Calculated properties

alpha-quartz SiO₂(0001) carrying 9.7 geminal silanols per square nanometre, band of the Si-O stretch of OH bonded to Si (2 modes per cell) at the reacting site before the step O-H* + HfCl4 → O-HfCl3* + HCl, computational cell 1.4 nm² in area by r2SCAN+rVV10 -> bond length averaged over the stretching bonds 1.618 angstrom, longitudinal interatomic force constant (Cartesian IFC) of the bond 27.4 eV/Å², proportion of the band due to the named motion 71 %
fluorinated hexagonal La2O3(0001), with 15.0 F per nm², band of the antisymmetric La-F stretch of F bonded to three La (mixed with the antisymmetric La-F stretch of F bonded to four La; La-F stretch of F bonded to three La; 4 modes per cell), computational cell 1.2 nm² in area by r2SCAN+rVV10 (remark: one of several forms of this termination) -> bond length averaged over the stretching bonds 2.419 angstrom, longitudinal interatomic force constant (Cartesian IFC) of the bond 3.3 eV/Å²
amorphous Si3N4 with 4.3 NH2 and 4.3 NH per nm², band of the symmetric N-H stretch of hydrogen-bonded NH2 bonded to Si (mixed with the antisymmetric N-H stretch of weakly hydrogen-bonded NH2 bonded to Si; one mode per cell) at the reacting site before the step N-H* + HfCl4 → N-HfCl3* + HCl, 1.2 nm² cell by r2SCAN+rVV10 (remark: one small patch, and a learned potential made the glass) -> bond length averaged over the stretching bonds 1.008 angstrom, longitudinal interatomic force constant (Cartesian IFC) of the bond 42.7 eV/Å², proportion of the band due to the named motion 50 %, hydrogen-to-nitrogen distance in the hydrogen bond 2.13 angstrom
Si(110) slab with H atoms on the remaining surface sites, band of the Si-H stretch of SiH bonded to three Si (one mode per cell) beside the reacting site before the step SiH3CH3(g) → SiH2CH3* + H* (at two bonded surface atoms (bare Si and bare Si)), computational cell 1.3 nm² in area by PBEsol -> bond length averaged over the stretching bonds 1.507 angstrom